Crystal & Space group & System & Functional & Remark & Result & measured \\
\hline
NiO & R-3m & - & PBEsol & doubtful & orientationally averaged effective hole mass (harmonic average) 0.904 m_0 & NiO (rocksalt, Fm-3m): hole mass = 6 m_e \\
GeBiSbTe4 & - & sheet, -1% biaxial strain in its plane & PET-OMAD-S (machine-learned potential) & - & strain-induced change in total energy 1.159 meV atom⁻¹; average in-plane stress (tensile positive) -0.848 N/m & - \\
KCr$_{3}$O$_{8}$ & C2/m & uniaxial strain ε = -1% along [001] & PBE & doubtful & orientationally averaged effective hole mass (harmonic average) 2.488 m_0 & - \\
ordered Sn$_{0.5}$Si$_{0.5}$O$_{2}$ & Pc & uniaxial strain ε = +1% along [010] & r2SCAN & doubtful & orientationally averaged effective hole mass (harmonic average) 5.292 m_0 & - \\
Ru3Ge & Pm-3m & - & r2SCAN & doubtful & maximum local spin moment 0.868 μB & - \\
PbGe2C3 & P3m1 & - & PBEsol & - & effective mass of electrons 0.12 m_0 & - \\
NbAg & Pm-3m & - & PBE & - & formation energy from the elements 0.52 eV per atom & - \\
CoPt$_{3}$Al$_{6}$ & P3m1 & - & LDA & - & DOS near E$_{F}$ (about ±0.2 eV) 0.310 states/eV per atom & - \\
ordered Sn$_{0.5}$Ge$_{0.5}$O$_{2}$ & P2/c & (100) biaxial strain, ε = -1.2% & PBEsol & - & strain-induced change in total energy 2.981 meV atom⁻¹; average in-plane stress (tensile positive) -3.853 GPa & - \\
Hf$_{2}$TaS$_{3}$Se$_{3}$ & P3m1 & (0001) biaxial strain, ε = -2.4% & PBEsol & - & calculated bandgap 0.00 eV & - \\
B$_{3}$AlP$_{4}$ & P-4m2 & - & PBEsol & - & calculated bandgap 0.30 eV & - \\
ordered InP$_{0.25}$As$_{0.75}$ & I-42m & - & PET-OMAD-S (machine-learned potential) & - & polycrystalline shear modulus in the Voigt-Reuss-Hill approximation 26.88 GPa; isotropic Young's modulus in the Voigt–Reuss–Hill (VRH) scheme 69.41 GPa; second-order elastic constant C$_{11}$ 78.44 GPa; second-order elastic constant C$_{12}$ 44.17 GPa; second-order elastic constant C$_{13}$ 43.91 GPa; second-order elastic constant C$_{33}$ 78.09 GPa & - \\
RuFe$_{3}$Si$_{4}$ & R3 & (0001) biaxial strain, ε = -1% & HSE06 & doubtful: the k-points may have missed a band edge, or a crossing of bands & calculated bandgap 1.17 eV & - \\
BAs & P6$_{3}$/mmc & +1% (0001) biaxial strain, out-of-plane dimension fixed & rev-vdW-DF2 & - & lowest ω$_{opt}$(Γ) (< 0 if imaginary) 26.78 cm^-1 & - \\
Pt2SSe3 & Cm & +0.8% biaxial strain in the (100) plane & TPSS & - & DOS near E$_{F}$ (about ±0.2 eV) 0.186 states/eV per atom & - \\
GeF$_{2}$ & Pnma & (010) biaxial strain, ε = -1.5% & PBE+D3(BJ) & - & distance from germanium to the furthest atom in its first coordination sphere 2.000 Å; strain component in the direction normal to (010) 0.642 % & - \\
Co$_{2}$PdNi$_{2}$ & R-3m & 20 GPa & PBEsol & - & DOS near E$_{F}$ (about ±0.2 eV) 1.109 states/eV per atom; degree of spin polarisation around E$_{F}$ -71.15 %; maximum local spin moment 1.776 μB & - \\
Pd$_{2}$Ni$_{2}$GeSi$_{3}$ & Pm & (001) biaxial strain, ε = -1.5% & MACE-MPA-0 (machine-learned potential) & - & strain-induced change in total energy 4.026 meV atom⁻¹; average in-plane stress (tensile positive) -3.203 GPa & - \\
B2 LiBr & - & - & PBEsol & - & formation energy from the elements -1.41 eV per atom & LiBr (Fm-3m): formation enthalpy = -350.2 kJ/mol (298 K) \\
beta-PbO & Pbcm & Pca2₁ before geometry optimization & r²SCAN+rVV10 & doubtful: it includes the strain energy of another functional's geometry & energy relative to the Pbcm phase -0.010 meV atom⁻¹ & - \\
SrCa$_{2}$F$_{6}$ & P-3m1 & - & PBEsol & - & orientationally averaged effective hole mass (harmonic average) 2.254 m_0; polycrystalline shear modulus in the Voigt-Reuss-Hill approximation 37.63 GPa; isotropic Young's modulus in the Voigt–Reuss–Hill (VRH) scheme 97.74 GPa; second-order elastic constant C$_{11}$ 126.4 GPa; second-order elastic constant C$_{12}$ 55.61 GPa & - \\
ordered Mg$_{0.5}$Zn$_{0.5}$O & P3m1 & (0001) biaxial strain, ε = +2.4% & rigid-ion Morse (force field) & - & lowest ω$_{opt}$(Γ) (< 0 if imaginary) 161.6 cm^-1 & - \\
W2MoCrN4 & P3m1 & +2% biaxial strain in the (10-10) plane, other dimensions held & SevenNet-0 (machine-learned potential) & - & strain-induced change in total energy 20.58 meV atom⁻¹; average in-plane stress (tensile positive) 15.80 GPa & - \\
CaTiO$_{2}$Te & P4/mmm & - & LDA & - & formation energy from the elements -2.14 eV per atom & - \\